{"compound": "PbZrO3", "space_group": "Pbam", "system": "+2% biaxial strain in the (001) plane", "method": "DFT (PBEsol)", "hole effective mass (harmonic mean over directions) [m₀]": 0.661, "strain energy per atom [meV atom⁻¹]": 7.991, "mean in-plane normal stress in the tension-positive convention [GPa]": 4.251}
{"compound": "MgSb2O6", "space_group": "P-421m", "method": "HLE17", "remark": "doubtful", "hole effective mass (harmonic mean over directions) [m₀]": 7.345}